First-principles data

- AlSb (P6<sub>3</sub>/mmc): rSCAN (remark: doubtful: it includes the strain energy of another functional's geometry) formation energy 0.01 eV per atom [expt.: AlSb (cubic, F-43m): formation enthalpy -50.2 kJ/mol (298 K)]
- SnMoS<sub>4</sub>, nanosheet: DFT-PBE work function 5.76 eV